First-principles data

Calculations on the band of the antisymmetric C-H stretch of CH3 bonded to C (the higher in wavenumber of 2 such; one mode per cell) at the reacting site after the step O-MoCl4* + BEt3 → O-MoEtCl3* + BEt2Cl (earlier: MoCl5 binds at O-H and loses Cl as HCl) on α-cristobalite SiO$_2$(101) surface with 4.9 single silanol groups per nm² (cell area 1.6 nm²) with r2SCAN+rVV10 (remark: not checked against measurements; the product may have lower forms) yield an infrared intensity per cell for polarization perpendicular to the surface of 0.0 km/mol.

Calculations on the band of the antisymmetric Si-C stretch of CH3 bonded to Si (mixed with the rock of CH3 bonded to Si; 2 modes per cell) at the reacting site after the step Si-H* + SiMe3(NMe2) → Si-SiMe3* + HNMe2 on Si(110):H with one H on every atop site (cell area 1.3 nm²) with DFT (PBEsol) (remark: not checked against measurements; the product may have lower forms; rough, from few k-points) yield an in-plane IR intensity per cell (x + y) of 9.6 km/mol.

Calculations on the band of the Si-F stretch of F bonded to Si (mixed with the antisymmetric Si-N stretch of NH bonded to two Si; motion of the slab's own bonds; 9 modes per cell) on β-Si3N4(0001) with 6.0 F and 6.0 NH per nm² (cell area 1.5 nm²) with r2SCAN+rVV10 (remark: not checked against measurements) yield an infrared intensity per cell for polarization perpendicular to the surface of 280 km/mol.